[DFT-LDA] Ta4InC2P (P-6m2, hexagonal), Hf_Ta (site 1 of 2), substituted fraction x = 1/16 (remark: doubtful: it includes the strain energy of another functional's geometry): ΔE_sub = -0.80 eV
[r2SCAN+rVV10] rhombohedral nickel carbide (remark: doubtful: it includes the strain energy of another functional's geometry): E_form = 0.05 eV atom⁻¹ [experimental value: Ni3C (hexagonal, R-3c): formation enthalpy = 36 kJ/mol (298 K)]
[HSE06 hybrid DFT] Y2AuP2O (C2/m), (110) surface, 11.5 Å film: EA = 2.82 eV
[r2SCAN meta-GGA] MoRu2Ni2 (110) surface (I4mm, tetragonal), 3.7 Å slab: mean nearest-neighbour distance = 2.429 Å, vertical distance between the film's topmost and bottommost nuclei = 1.801 Å, minimum distance between any two atoms = 2.350 Å
[DFT (PBEsol)] Ti4NbCN4 (I4/mmm, tetragonal): atomic volume = 9.7 Å^3/atom
[optB88-vdW] B20 nickel monosilicide (P2_13, cubic), Bi_Ni, substituted fraction x = 1/16 (remark: doubtful: it includes the strain energy of another functional's geometry): ΔE_sub = 4.41 eV
[r2SCAN+D3(BJ)] SbSeCl (R-3m, rhombohedral): harmonic average of the effective mass of holes over crystal directions = 0.750 mₑ
[DFT (PBEsol)] Ba2TiS3Se (010) surface (Immm, orthorhombic), 12.2 Å slab: E_surf = 0.45 J/m2
[MS0] 2H graphite (carbon), Be_C (site 1 of 2), substituted fraction x = 1/48 (remark: doubtful: it includes the strain energy of another functional's geometry): ΔE_sub = 4.81 eV
[SevenNet-0 (machine-learned potential)] Cu2GeS2Se (Imm2, orthorhombic): lowest zone-center optical phonon frequency (negative if imaginary) = 61.84 cm^-1
[mTASK] PtGaSi (100) surface (P4/nmm, tetragonal), 10.2 Å slab: vacuum work function = 4.45 eV
[TASK] ScAgP2Se6 (P-31c), sheet, 1 layer: EA = 3.53 eV
[SevenNet-l3i5 (machine-learned potential)] CsAlBiH (P3m1, trigonal): atomic volume = 31.8 Å^3/atom
[r2SCAN+SOC] Ba7Al4Ge9 (Fmm2): density of states N(E) averaged over approximately E_F ± 0.4 eV = 0.302 states/eV per atom
[HISS] HfPtNi4 (F-43m, cubic): density of states N(E) averaged over approximately E_F ± 0.4 eV = 0.529 states/eV per atom
[HISS] Na2TaVSe4 (P-6m2), (11-20) surface, 8.6 Å film: largest on-site spin moment = 2.105 Bohr magnetons
[WC] NbO (Pm-3m): density of states N(E) averaged over approximately E_F ± 0.4 eV = 0.405 states/eV per atom
[DFT (PBEsol)] HfFeP (Pnma): atomic volume = 13.2 Å^3/atom
[r2SCAN meta-GGA] TaNiAl2 (110) surface (P4/mmm, tetragonal), 10.0 Å slab: density of states N(E) averaged over approximately E_F ± 0.2 eV = 0.445 states/eV per atom
[AM05] HfNi6Sb (P4/mmm, tetragonal), V_Ni[0] (next to 8 Ni and 4 Sb), supercell size: 32 atoms: density of states N(E) averaged over approximately E_F ± 0.4 eV = 0.564 states/eV per atom
[DFT (PBEsol)] TcSi (P213), neutral Tc vacancy, 32-atom cell, Tc-rich: energy of formation = 2.15 eV
[rVV10] BiSbSe3 (Pmn2_1, orthorhombic), isolated sheet, 1L nanosheet (remark: doubtful): E_vac − E_VBM = 5.48 eV
[DFT (PBEsol)] ScAgTe2 (R3m), neutral Ag vacancy, 28-atom cell, from the pure elements: energy of formation = 0.18 eV
[DFT (PBEsol)] Co2Pt3Ni (P4/mmm, tetragonal), Fe_Co (site 1 of 3), dopant: Fe, 12.5%: density of states N(E) averaged over approximately E_F ± 0.4 eV = 1.215 states/eV per atom, spin polarization around the Fermi energy = -37.81 %, net μ_spin per cell = 22.49 Bohr magnetons, largest on-site spin moment = 2.985 Bohr magnetons